At the HSE level, a sheet of SnZnSSe (space group P3m1) (1 layer) shows a computed energy gap of 2.4 eV.

At the HSE06+D3(BJ) level, a 2D sheet of GeBiTe3 (space group #162) (number of layers: 2) shows a computed energy gap of 1.2 eV.

At the MS-B86bl level, a (11-20) thin film of AlGa2Ni2 (approximately 8 Å thick, indexed in the unit cell of the ordered structure) shows a computed energy gap of 0.0 eV.

According to HSE, the (101) surface of Ta3IrRh2 (space group P4/mmm) (8.3 Å film) has a computed energy gap of 0.0 eV.